According to PBEsol ΔSCF on r2SCAN+rVV10 geometries, a C atom (in CH3Al; bonded to 3 H and Al) of reacted AlMe3 (split into CH3Al (on F) and C2H6 (with no bond to the surface)) on monoclinic HfO2 (-111) surface after fluorination (18.3 × 10¹⁴ F atoms/cm²) (adsorbed at a surface density of 0.76 × 10¹⁴ per cm²) (remark: not checked against measurements; the surface is metastable, as it has a lower form; other products may be lower) has a C 1s binding energy shift relative to C bonded to 3 H and Al in gas-phase trimethylaluminum of 1.34 eV.
According to r2SCAN ΔSCF on r2SCAN+rVV10 geometries, a C atom (bonded to H, 2 C and Hf; C-C 1.41 to 1.42 Å, C-Hf 2.53 Å; one of 5 alike) of intact adsorbed HfCp2Me2 on bare Mo(110) (coverage 0.89 per nm²) (remark: not checked against measurements; partly dissociated, with a bond stretched by over 18%; at best metastable, as a reacted form is lower) has a core-level C 1s binding-energy shift (relative to C bonded to H, 2 C and Hf in gaseous HfCp2Me2, after adding the adsorbate-free surface's work function) of -0.53 eV, an initial-state part of the C 1s shift (relative to C bonded to H, 2 C and Hf in gaseous HfCp2Me2, after adding the adsorbate-free surface's work function) of 1.51 eV and a final-state (screening) part of the C 1s shift (relative to C bonded to H, 2 C and Hf in gaseous HfCp2Me2, after adding the adsorbate-free surface's work function) of -2.04 eV.
According to HSE06 ΔSCF on r2SCAN+rVV10 geometries, a C atom (in C2H5S; bonded to 3 H and C) of the adsorbed product of the step OH* + EtSH → SEt* + H2O on (-111)-oriented monoclinic ZrO2 after surface hydroxylation (4.5 × 10¹⁴ OH/cm² in bridging sites) (adsorbed at a surface density of 0.75 × 10¹⁴ per cm²) (remark: not checked against measurements; the product may have lower forms) has a shift in carbon 1s binding energy from that of C bonded to 3 H and C in ethyl mercaptan vapor of -1.67 eV.
At the PBEsol ΔSCF on r2SCAN+rVV10 geometries level, a C atom (bonded to 2 H, C and Zn, and to Al of the surface; C-C 1.54 Å, C-Zn 2.18 Å, C-surface Al 2.13 Å) of intact adsorbed ZnEt2 on bare α-Al2O3(0001) (coverage 0.73 per nm²) (remark: not checked against measurements; at best metastable, as a reacted form is lower) shows a core-level C 1s binding-energy shift (relative to C bonded to 2 H, C and Zn in gaseous ZnEt2) of 0.19 eV.
According to r2SCAN ΔSCF, a C atom (bonded to 6 Ti at 2.02 to 2.16 Å; 4.0 Å from the defect's centre; 2.0 Å into the electrode from the electrode's outer plane) at O on C's site (2.1 Å into the electrode from the electrode's outer plane) in a stack of (001)-oriented monoclinic HfO2 between (001)-oriented Ti3AlC electrodes (remark: atoms' shifts narrowly missed their lab check; one small model of the interface; the stack's own moments are left out) has a C 1s CLS vs. the same atom with the defect absent of 0.04 eV.
According to r2SCAN ΔSCF, the H–Ge complex (H_i–Ge_Si) in 4H-SiC (4H polytype, charge +1, on the Si site with 4 C at 1.89 to 1.90 Å, atom: C with 1 H at 1.11 Å, 3 Si at 1.93 to 2.03 Å and 1 Ge at 2.04 Å, 1.1 Å from the defect) (remark: such values missed their lab check; it made C-H's shift too negative) has a C 1s XPS chemical shift vs. the equivalent site in the defect-free crystal of 1.47 eV and a C 1s XPS chemical shift vs. the mean of all carbon sites in the defect-free crystal of 1.50 eV.
According to r2SCAN ΔSCF on r2SCAN+rVV10 geometries, a C atom (in C2H8NSi; bonded to 3 H and C) of the adsorbed product of the step O-SiH2(NEt2)* → O-SiH2(NHEt)* + CH2=CH2 (earlier: SiH2(NEt2)2 binds at O-H and loses NEt2 as HNEt2) on α-cristobalite SiO2(101) surface with 4.9 single silanol groups per nm² (adsorbed at a surface density of 0.61 × 10¹⁴ per cm²) (remark: not checked against measurements; the product may have lower forms) has a core-level C 1s binding-energy shift (relative to C bonded to 3 H and C in gaseous SiH2(NEt2)2) of 0.28 eV, an initial-state part of the C 1s shift (relative to C bonded to 3 H and C in gaseous SiH2(NEt2)2) of 0.67 eV and a final-state (screening) part of the C 1s shift (relative to C bonded to 3 H and C in gaseous SiH2(NEt2)2) of -0.39 eV.
According to RPBE ΔSCF on r2SCAN+rVV10 geometries, a C atom (bonded to H, 2 C and Ru, and to Ru of the surface; one of 2 alike) of intact adsorbed Ru(EtCp)2 on clean Ru(0001) surface (adsorbed at a surface density of 0.99 × 10¹⁴ per cm²) (remark: not checked against measurements; at best metastable, as a reacted form is lower) has a shift in carbon 1s binding energy from that of carbon bonded to H, 2 C and Ru in gaseous bis(ethylcyclopentadienyl)ruthenium, 1.43, 1.43 and 2.18 Å from its non-hydrogen neighbors, once the adsorbate-free surface's work function is added of 0.07 eV.
At the PBEsol ΔSCF on r2SCAN+rVV10 geometries level, a C atom (bonded to 3 H and Si; one of 3 alike) of intact adsorbed SiMe3(NMe2) on clean Al(111) surface (adsorbed at a surface density of 0.91 × 10¹⁴ per cm²) (remark: not checked against measurements; the hole is probably overscreened in this small cell) shows a C 1s core-level shift vs. C bound to 3 H and Si in gas-phase DMATMS after adding the work function of the adsorbate-free surface of -0.61 eV.
According to PBEsol ΔSCF on r2SCAN+rVV10 geometries, a C atom (in C2H5S; bonded to 2 H, C and S) of the adsorbed product of the step EtSH → SEt* + H* (EtSH dissociates at a bond to H) on bare Cu(111) (coverage 1.14 per nm²) (remark: not checked against measurements; the product may have lower forms) has a core-level C 1s binding-energy shift (relative to C bonded to 2 H, C and S in gaseous EtSH, after adding the adsorbate-free surface's work function) of -2.08 eV.
At the HSE06 ΔSCF level, a C atom (bonded to 1 H at 1.11 Å and 3 Si at 1.90 to 1.97 Å; bonded to the added H; 3.8 Å into the 4H-SiC from the interface at the Si face (0001) of 4H-SiC) at interstitial H (charge +1; 4.5 Å into the 4H-SiC from the interface at the Si face (0001) of 4H-SiC) in a stack of 4H-SiC substrate with its polar faces covered by nitrided SiO2 (remark: atoms' shifts narrowly missed their lab check; one small model of the interface) shows a ΔE_B(C 1s) relative to the mean E_B inside the 4H-SiC without the defect of 1.60 eV.
At the r2SCAN ΔSCF on r2SCAN+rVV10 geometries level, a C atom (in C7H10Ru; bonded to 3 C and Ru) of the adsorbed product of the step Si-H* + Ru(EtCp)(dmpd) → Si-Ru(EtCp)* + Hdmpd (dmpd = 2,4-dimethylpentadienyl) on H-covered Si(100)-p(2×1) with all dimers doubly occupied (one H per dimer Si) (adsorbed at a surface density of 0.85 × 10¹⁴ per cm²) (remark: not checked against measurements; the product may have lower forms; less sure, as electrons probably drifted into a level that the hole pulls down) shows a core-level C 1s binding-energy shift (relative to C bonded to 3 C and Ru in gaseous Ru(EtCp)(dmpd), 1.42, 1.43, 1.50 and 2.23 Å from its heavy neighbours) of -0.35 eV and a final-state (screening) part of the C 1s shift (relative to C bonded to 3 C and Ru in gaseous Ru(EtCp)(dmpd), 1.42, 1.43, 1.50 and 2.23 Å from its heavy neighbours) of -1.51 eV.
At the r2SCAN ΔSCF on r2SCAN+rVV10 geometries level, a C atom (in C5H9N2, which has no bond to the surface; bonded to 3 H and N; one of 2 alike) of reacted 1,3-dimethylimidazol-2-ylidene (turned into C5H9N2 (with H from the slab, with no bond to the surface)) on TiN(111) with a complete O monolayer at the would-be N positions and 1/3 ML of H bound to O (adsorbed at a surface density of 1.08 × 10¹⁴ per cm²) (remark: not checked against measurements; an idealized termination; other products may be lower; the hole is probably overscreened in this small cell; a charge-transfer final state, so the main line may lie higher) shows a core-level C 1s binding-energy shift (relative to C bonded to 3 H and N in gaseous IMe, after adding the adsorbate-free surface's work function) of -0.51 eV and a final-state (screening) part of the C 1s shift (relative to C bonded to 3 H and N in gaseous IMe, after adding the adsorbate-free surface's work function) of -2.12 eV.
At the r2SCAN ΔSCF on r2SCAN+rVV10 geometries level, a C atom (in C4H4; bonded to H and 2 C, and to 2 W of the surface) of reacted thiophene (split into C4H4 (on W) and S (on W)) on clean W(110) surface (adsorbed at a surface density of 0.88 × 10¹⁴ per cm²) (remark: not checked against measurements; other products may be lower) shows a core-level C 1s binding-energy shift (relative to C bonded to H and 2 C in gaseous thiophene, after adding the adsorbate-free surface's work function) of -1.16 eV, an initial-state part of the C 1s shift (relative to C bonded to H and 2 C in gaseous thiophene, after adding the adsorbate-free surface's work function) of 1.85 eV and a final-state (screening) part of the C 1s shift (relative to C bonded to H and 2 C in gaseous thiophene, after adding the adsorbate-free surface's work function) of -3.01 eV.
At the RPBE ΔSCF on r2SCAN+rVV10 geometries level, a C atom (bonded to H, 2 C and Co; one of 5 alike) of intact adsorbed CoCp(CO)2 on bare Rh(111) (coverage 1.01 per nm²) (remark: not checked against measurements; at best metastable, as a reacted form is lower) shows a core-level C 1s binding-energy shift (relative to C bonded to H, 2 C and Co in gaseous CoCp(CO)2, after adding the adsorbate-free surface's work function) of -1.82 eV.
At the r2SCAN ΔSCF on r2SCAN+rVV10 geometries level, a C atom (bonded to 3 H and Al, and to Ta of the surface; one of 2 alike) of intact adsorbed AlMe3 on adsorbate-free cubic-phase TaN(100) with structural distortion (adsorbed at a surface density of 0.65 × 10¹⁴ per cm²) (remark: not checked against measurements; the thin slab distorts; the surface is metastable, as it has a lower form; the slab is probably too thin, so it may be 0.4 eV off) shows a ΔBE(C 1s) vs. C bonded to 3 H and Al in AlMe3(g) (adsorbate-free surface work function added) of -1.48 eV, an initial-state part of the C 1s shift (relative to C bonded to 3 H and Al in gaseous AlMe3, after adding the adsorbate-free surface's work function) of 0.89 eV and a final-state (screening) part of the C 1s shift (relative to C bonded to 3 H and Al in gaseous AlMe3, after adding the adsorbate-free surface's work function) of -2.37 eV.
According to PBEsol ΔSCF on r2SCAN+rVV10 geometries, a C atom (bonded to H, 2 C and Hf; one of 5 alike) of intact adsorbed HfCp(NMe2)3 on (111)-oriented CoSi2 with a bare surface ending in the atomic planes Si, Co, Si (adsorbed at a surface density of 0.91 × 10¹⁴ per cm²) (remark: not checked against measurements; the hole is probably overscreened in this small cell; a charge-transfer final state, so the main line may lie higher) has a core-level C 1s binding-energy shift (relative to C bonded to H, 2 C and Hf in gaseous HfCp(NMe2)3, after adding the adsorbate-free surface's work function) of 0.43 eV.
According to r2SCAN ΔSCF on r2SCAN+rVV10 geometries, a C atom (bonded to H and 2 C, and to Ru of the surface; one of 4 alike) of intact adsorbed HfCp(NMe2)3 on clean RuAl(110) (adsorbed at a surface density of 1.00 × 10¹⁴ per cm²) (remark: not checked against measurements; partly dissociated, with a bond stretched by over 18%; at best metastable, as a reacted form is lower) has a core-level C 1s binding-energy shift (relative to C bonded to H, 2 C and Hf in gaseous HfCp(NMe2)3, after adding the adsorbate-free surface's work function) of -1.37 eV, an initial-state part of the C 1s shift (relative to C bonded to H, 2 C and Hf in gaseous HfCp(NMe2)3, after adding the adsorbate-free surface's work function) of 1.19 eV and a final-state (screening) part of the C 1s shift (relative to C bonded to H, 2 C and Hf in gaseous HfCp(NMe2)3, after adding the adsorbate-free surface's work function) of -2.56 eV.
According to HSE06 ΔSCF on r2SCAN+rVV10 geometries, a C atom (in CH3; bonded to 3 H, and to Si of the surface) of reacted CH2 (turned into CH3 (with H from the slab, on Si)) on (100)-oriented Si0.5Ge0.5 in the 2×1 dimer reconstruction with one chemisorbed H at every dimer atom (adsorbed at a surface density of 0.82 × 10¹⁴ per cm²) (remark: not checked against measurements; one random arrangement of the alloy; other products may be lower) has a carbon 1s core-electron binding energy shift (ΔCEBE) from C bonded to 4 H in gaseous CH4 of -2.08 eV.
According to r2SCAN ΔSCF on r2SCAN+rVV10 geometries, a C atom (in CH3; bonded to 3 H, and to Al of the surface) of reacted SiMe3(NMe2) (split into C4H12NSi (on Al and N) and CH3 (on Al)) on bare AlN(10-10) (coverage 1.08 per nm²) (remark: not checked against measurements; other products may be lower) has a C 1s core-level shift relative to C bonded to 3 H and one Si in gas-phase SiMe3(NMe2) of -1.68 eV, a C 1s core-electron binding-energy shift excluding final-state relaxation, relative to C coordinated by 3 H and Si in gas-phase SiMe₃(NMe₂) of -0.23 eV and a C 1s binding energy shift due to final-state screening (reference: carbon attached to 3 H and one Si in an isolated SiMe3(NMe2) molecule) of -1.45 eV.
At the RPBE ΔSCF on r2SCAN+rVV10 geometries level, a C atom (bonded to 2 O and C, and to Si of the surface) of intact adsorbed EtCOOH on bare C54-TiSi2(001) (coverage 0.64 per nm²) (remark: not checked against measurements; the thin slab distorts; the surface is metastable, as it has a lower form; a bond of the surface opens) shows a binding-energy shift of the C 1s photoelectron peak, vacuum-referenced by adding the adsorbate-free surface's work function, relative to C attached to 2 O and one C in gas-phase propanoic acid of -3.89 eV.
According to PBEsol ΔSCF on r2SCAN geometries, C on N's site next to interstitial O in β-Si3N4 (P63/m) (charge -1, on the N site with 3 Si at 1.73 to 1.74 Å, atom: C with 1 O at 1.49 Å and 3 Si at 1.84 Å, part of the defect) (remark: such values missed their lab check) has a C 1s core-level binding energy shift relative to substitutional C on the Si site in charge state 0 of -5.62 eV.
At the PBEsol ΔSCF on r2SCAN+rVV10 geometries level, a C atom (in C5H8InO3; bonded to 3 H and C; one of 2 alike) of the adsorbed product of the step O-In(acac)2* + H2O → O-In(OH)(acac)* + Hacac (earlier: In(acac)3 binds at O-H and loses acac as Hacac) on amorphous InGaZnO4 with a surface OH density of 6.9 nm⁻² (adsorbed at a surface density of 0.86 × 10¹⁴ per cm²) (remark: not checked against measurements; one small patch, and a learned potential made the glass; the surface is metastable, as it has a lower form; the product may have lower forms) shows a core-level C 1s binding-energy shift (relative to C bonded to 3 H and C in gaseous In(acac)3) of -0.78 eV.
According to RPBE ΔSCF on r2SCAN+rVV10 geometries, a C atom (bonded to 2 O, and to Si of the surface) of intact adsorbed CO2 on pristine NiSi(010) in the Pnma setting with b as the smallest lattice parameter (adsorbed at a surface density of 0.89 × 10¹⁴ per cm²) (remark: not checked against measurements; the thin slab distorts; the surface is metastable, as it has a lower form) has an E_B(C 1s) + Φ(adsorbate-free surface) − E_B(C 1s of C bonded to 2 O in gas-phase CO2) of -6.22 eV.